r2SCAN+rVV10 run on AlTi₂Se₄ (space group Pm) finished: largest atomic moment = 1.06 μB, magnetisation = 0.10 T, size of the spin polarisation at Fermi level = 13 %, lead of parallel spins over the best other order = -8 meV per magnetic atom
r2SCAN+U run on Cr₂GeSb₄O₁₃ (space group P1̄), (001) slab finished: surface energy = 0.5 J/m2
HSE06+D3 run on CdInPS (space group R3m) finished: calculated band gap = 1.7 eV
HSE06 run on NaAg₂Mg₂Ga₃S₈ (space group P4̄) finished: volume = 22 Å³/atom
r2SCAN+U run on Al3MoO6 (space group R32) finished: shear modulus = 137 GPa, Young's modulus = 345 GPa
r²SCAN run on Li₃Cu(SO₄)₂·2H₂O (space group P1) finished: energy of formation = -1.5 eV/atom
r2SCAN+rVV10 run on RbW₃Te₃ (space group P6₃/m), (123̄0) slab finished: work function = 3.4 eV
r2SCAN+rVV10 run on CsCdZn₃Ga₃Al₂Te₃Se₉ (space group P1) finished: bulk modulus = 36 GPa